First-principles data

NbFeCoIn (space group F$\bar{4}$3m, No. 216) by r2SCAN + SOC => magnetic anisotropy constant -0.42 MJ/m³, magnetic anisotropy energy -0.077 meV per magnetic atom
AcFeTeO6 (space group P-31c) by r2SCAN + SOC => magnetic anisotropy constant 0.050 MJ/m³, magnetic anisotropy energy 0.040 meV per magnetic atom
Fe$_{3}$Co$_{4}$Ge$_{2}$ (space group P$\bar{3}$m1, No. 164) by r2SCAN + SOC => magnetic anisotropy constant 0.33 MJ/m³, magnetic anisotropy energy 0.031 meV per magnetic atom, magnetic anisotropy field 0.51 T, magnetic hardness parameter 0.40, bound on the energy product 450 kJ/m³
Cr6C2N (space group P-31m) by r2SCAN + SOC => magnetic anisotropy constant 0.16 MJ/m³, magnetic anisotropy energy 0.016 meV per magnetic atom
Co$_{2}$Pt (space group C2/m, No. 12) by r2SCAN + SOC => magnetic anisotropy constant 3.16 MJ/m³, magnetic anisotropy energy 0.37 meV per magnetic atom, magnetic anisotropy field 5.8 T, magnetic hardness parameter 1.47, bound on the energy product 367 kJ/m³
Fe$_{2}$Pt (space group Pnma, No. 62) by r2SCAN + SOC => magnetic anisotropy constant 1.38 MJ/m³, magnetic anisotropy energy 0.17 meV per magnetic atom, magnetic anisotropy field 1.9 T
ordered Na$_{0.5}$Li$_{0.5}$FeP (space group P4mm, No. 99) by r2SCAN + SOC => magnetic anisotropy constant 0.019 MJ/m³, magnetic anisotropy energy 0.0057 meV per magnetic atom
V3Sn (space group Pm-3n) by r2SCAN + SOC => magnetic anisotropy constant 0.049 MJ/m³, magnetic anisotropy energy 0.0065 meV per magnetic atom
NaCaMnO$_{4}$ (space group Cmcm, No. 63) by r2SCAN + SOC => magnetic anisotropy constant 0.0091 MJ/m³, magnetic anisotropy energy 0.0054 meV per magnetic atom
Ni2Rh3Ir (space group P4/mmm) by r2SCAN + SOC => magnetic anisotropy constant 0.76 MJ/m³, magnetic anisotropy energy 0.12 meV per magnetic atom
ScMgCo (space group Cmcm, No. 63) by r2SCAN + SOC => magnetic anisotropy constant 0.094 MJ/m³, magnetic anisotropy energy 0.033 meV per magnetic atom
CoNiPt (space group Imm2, No. 44) by r2SCAN + SOC => magnetic anisotropy constant 1.57 MJ/m³, magnetic anisotropy energy 0.18 meV per magnetic atom, magnetic anisotropy field 4.1 T, magnetic hardness parameter 1.46, bound on the energy product 183 kJ/m³